Relaxed structures from a DFT study of Mg on Hf's site next to interstitial H in HfO2 (P21/c)

They can include metastable forms and reference structures, such as a clean host or a free molecule. Learned potentials proposed many of the starting structures, and made any amorphous part.

A periodic cell (HHf47MgO96, charge -2, net moment 1 μB), relaxed in HSE06:
145
Lattice="-4.2489 10.3633 -5.2169 4.2489 10.3633 5.2169 11.0918 -5.1816 -5.2374" pbc="T T T"
Hf 7.746 5.41 -8.927
O 6.184 6.475 -7.98
O 6.834 9.078 -7.832
O 6.648 3.836 -7.723
O 8.507 11.26 -7.067
O 8.482 0.865 -7.037
O 3.377 6.088 -7.047
O 8.473 6.058 -7.046
Hf 5.191 10.125 -6.799
Hf 5.097 4.968 -6.739
H 4.462 7.979 -6.53
Hf 7.307 2.373 -6.313
Hf 2.079 7.489 -6.274
Hf 7.216 7.601 -6.315
O 3.842 8.6 -6.065
O 9.03 -1.717 -6.033
O 3.905 3.475 -6.02
O 9.028 3.456 -6.041
O -1.211 8.641 -6.023
O 9.03 8.652 -6.049
O 10.87 -3.921 -5.357
O 10.857 1.262 -5.358
O 5.732 6.402 -5.355
O 5.744 11.644 -5.351
O 10.85 11.613 -5.352
O 5.747 1.251 -5.341
O 0.525 6.409 -5.342
O 10.853 6.439 -5.35
O 0.64 11.61 -5.349
O 6.266 9.151 -5.177
O 6.224 3.91 -5.112
O 1.088 9.087 -5.11
O 2.845 6.861 -4.454
O 8.048 1.732 -4.416
O 8.045 6.913 -4.44
O -2.162 12.089 -4.422
O 2.936 12.104 -4.421
O 8.055 12.067 -4.44
Hf 9.748 7.993 -4.168
Hf 4.669 13.166 -4.157
Hf 9.796 -2.367 -4.117
Hf 4.664 2.806 -4.138
Hf 9.765 2.824 -4.147
Mg 4.55 7.897 -4.092
Hf -0.473 7.986 -4.12
Hf -0.437 13.166 -4.15
Hf 9.755 13.163 -4.144
Hf 6.894 0.205 -3.689
Hf 12.011 0.224 -3.749
Hf 1.77 5.397 -3.702
Hf 6.841 5.445 -3.717
Hf 11.988 5.401 -3.711
Hf 1.819 10.546 -3.688
Hf 6.832 10.528 -3.727
Hf 11.982 10.57 -3.712
Hf 6.883 15.77 -3.706
O 8.639 -0.826 -3.458
O 3.481 4.296 -3.412
O 8.593 4.329 -3.437
O -1.641 9.488 -3.41
O 3.49 9.504 -3.417
O 8.603 9.501 -3.429
O 3.477 14.672 -3.432
O 8.583 14.667 -3.422
O 5.315 1.322 -2.734
O 10.44 1.349 -2.743
O 0.189 6.514 -2.723
O 5.321 6.501 -2.689
O 10.43 6.525 -2.741
O 0.194 11.696 -2.725
O 5.31 11.712 -2.742
O 10.427 11.696 -2.738
O 5.286 16.858 -2.727
O 5.773 -1.356 -2.505
O 0.661 3.823 -2.51
O 5.798 3.83 -2.511
O 10.906 3.855 -2.514
O 0.665 9.029 -2.497
O 10.907 9.033 -2.51
O 0.689 14.206 -2.502
O 5.792 14.211 -2.512
O 5.868 9.089 -2.442
O 7.625 0.827 -1.794
O 2.506 0.864 -1.818
O 2.493 6.033 -1.797
O 7.643 6.079 -1.828
O 12.736 6.058 -1.819
O 2.505 11.239 -1.807
O 7.641 11.257 -1.826
O 2.491 16.406 -1.811
Hf 9.332 4.977 -1.552
Hf 4.235 10.116 -1.582
Hf 4.223 -0.219 -1.531
Hf -0.885 4.959 -1.528
Hf 4.247 4.984 -1.544
Hf -0.911 10.169 -1.529
Hf 9.329 10.151 -1.542
Hf -0.898 15.32 -1.534
Hf 4.199 15.299 -1.543
Hf 1.342 2.382 -1.094
Hf 6.463 2.353 -1.103
Hf 11.565 2.373 -1.098
Hf 1.336 7.563 -1.097
Hf 6.426 7.571 -1.124
Hf 11.567 7.568 -1.094
Hf 1.318 12.726 -1.097
Hf 6.449 12.728 -1.106
Hf 1.321 17.917 -1.084
O 3.067 3.446 -0.824
O 8.171 3.461 -0.832
O 13.274 3.473 -0.814
O 3.05 8.645 -0.808
O 8.176 8.644 -0.81
O 3.039 13.809 -0.812
O 4.871 6.444 -0.105
O 9.999 6.445 -0.122
O 4.885 11.616 -0.129
O 0.265 3.932 0.069
O 5.371 3.931 0.095
O 10.478 3.94 0.095
O 0.242 9.116 0.114
O 5.355 9.098 0.124
O 10.483 9.106 0.109
O 0.25 14.286 0.111
O 5.354 14.283 0.095
O 0.237 19.467 0.12
O 2.081 6.936 0.788
O 7.189 6.898 0.789
O 12.31 6.911 0.796
O 2.072 12.081 0.801
O 7.193 12.075 0.79
O 2.053 17.272 0.812
Hf 3.795 7.997 1.082
Hf 8.9 7.988 1.067
Hf 3.796 13.16 1.073
Hf 6.006 5.404 1.508
Hf 6.008 10.577 1.506
O 2.673 4.35 1.76
O 2.616 9.5 1.813
O 7.723 9.488 1.795
O 2.614 14.671 1.796
O 4.452 6.53 2.493
O 4.445 11.689 2.483
O 4.925 9.035 2.73
Hf 3.363 10.153 3.701

A periodic cell (HHf47MgO96, charge -3), relaxed in HSE06:
145
Lattice="-4.2489 10.3633 -5.2169 4.2489 10.3633 5.2169 11.0918 -5.1816 -5.2374" pbc="T T T"
Hf 7.708 5.433 -8.932
O 6.201 6.516 -7.921
O 6.665 3.84 -7.732
O 6.722 9.098 -7.67
O 8.474 0.879 -7.042
O 3.312 5.963 -6.95
O 8.512 6.079 -7.049
O 8.495 11.262 -7.038
Hf 5.091 4.992 -6.78
Hf 5.082 10.118 -6.792
Hf 2.171 7.562 -6.418
Hf 7.283 7.57 -6.351
Hf 7.3 2.377 -6.323
O 9.014 -1.707 -6.089
O 3.934 3.428 -6.051
O 9.023 3.471 -6.044
O -1.219 8.63 -6.023
O 3.905 8.632 -6.048
O 9.033 8.646 -6.041
O 10.898 -3.987 -5.379
O 5.739 1.263 -5.35
O 10.852 6.433 -5.355
O 10.83 1.268 -5.344
O 0.605 6.436 -5.292
O 5.734 6.446 -5.335
O 0.625 11.636 -5.337
O 5.743 11.613 -5.346
O 10.845 11.61 -5.345
O 6.226 3.942 -5.121
O 1.086 9.122 -5.115
O 6.209 9.094 -5.103
O 8.04 1.761 -4.429
O 2.934 6.898 -4.431
O 8.054 6.902 -4.442
O -2.168 12.094 -4.411
O 2.937 12.075 -4.43
O 8.039 12.089 -4.418
Mg 9.8 -2.278 -4.157
Hf 4.632 7.974 -4.155
Hf 9.763 7.99 -4.159
Hf 4.665 2.811 -4.149
Hf 9.767 2.814 -4.149
Hf -0.454 7.989 -4.138
Hf -0.461 13.179 -4.141
Hf 4.661 13.18 -4.145
Hf 9.746 13.201 -4.138
Hf 6.923 0.2 -3.695
Hf 11.952 0.183 -3.714
Hf 1.759 5.418 -3.709
Hf 6.879 5.412 -3.707
Hf 11.99 5.396 -3.711
Hf 1.76 10.578 -3.714
Hf 6.862 10.569 -3.715
Hf 11.986 10.585 -3.713
Hf 6.775 15.885 -3.596
O 8.61 -0.823 -3.424
O 3.484 4.314 -3.426
O 8.603 4.324 -3.424
O -1.64 9.502 -3.418
O 3.479 9.495 -3.424
O 8.591 9.492 -3.431
O 3.445 14.63 -3.393
O 8.601 14.716 -3.437
O 5.307 1.373 -2.726
O 10.424 1.369 -2.736
O 0.198 6.525 -2.708
O 5.315 6.521 -2.728
O 10.439 6.528 -2.746
O 0.2 11.691 -2.735
O 5.304 11.685 -2.741
O 10.412 11.703 -2.742
O 5.017 16.818 -2.618
O 5.769 -1.229 -2.49
O 0.667 3.841 -2.51
O 5.798 3.87 -2.507
O 10.915 3.862 -2.513
O 0.677 9.028 -2.502
O 5.791 9.028 -2.495
O 10.9 9.031 -2.53
O 0.656 14.192 -2.498
O 5.76 14.184 -2.496
O 2.491 0.884 -1.814
O 7.627 0.902 -1.811
O 12.753 6.049 -1.843
O 2.509 6.057 -1.817
O 7.634 6.065 -1.827
O 2.5 11.222 -1.811
O 7.606 11.217 -1.817
O 2.42 16.343 -1.756
Hf 4.201 -0.212 -1.532
Hf -0.9 4.935 -1.497
Hf 4.225 4.969 -1.534
Hf 9.356 4.967 -1.52
Hf -0.9 10.148 -1.542
Hf 4.228 10.141 -1.532
Hf 9.337 10.145 -1.529
Hf -0.9 15.335 -1.53
Hf 4.208 15.309 -1.493
Hf 1.289 2.392 -1.063
Hf 6.436 2.38 -1.101
Hf 11.546 2.384 -1.092
Hf 1.316 7.546 -1.085
Hf 6.485 7.561 -1.065
Hf 11.593 7.59 -1.11
Hf 1.32 12.73 -1.09
Hf 6.45 12.74 -1.103
Hf 1.319 17.908 -1.077
O 3.054 3.461 -0.815
O 8.135 3.489 -0.806
O 13.27 3.476 -0.819
O 3.044 8.637 -0.82
O 8.192 8.645 -0.802
O 3.028 13.78 -0.787
O 9.996 6.448 -0.156
O 4.878 6.444 -0.123
O 4.883 11.614 -0.129
O 5.354 3.938 0.108
O 10.44 3.936 0.096
O 0.291 3.952 0.084
O 0.245 9.107 0.109
O 5.355 9.104 0.107
O 10.531 9.132 0.063
O 0.246 14.284 0.113
O 5.36 14.279 0.117
O 0.243 19.444 0.116
H 13.203 6.054 0.468
O 12.529 6.708 0.696
O 2.065 6.891 0.789
O 7.21 6.873 0.795
O 2.067 12.074 0.806
O 7.191 12.089 0.791
O 2.062 17.275 0.817
Hf 9.046 7.941 1.12
Hf 3.784 7.972 1.067
Hf 3.789 13.163 1.088
Hf 6.027 5.405 1.527
Hf 6.047 10.569 1.519
O 2.619 4.326 1.797
O 2.617 9.479 1.787
O 7.74 9.49 1.802
O 2.621 14.689 1.784
O 4.427 6.518 2.483
O 4.442 11.687 2.474
O 4.933 9.014 2.71
Hf 3.392 10.135 3.669
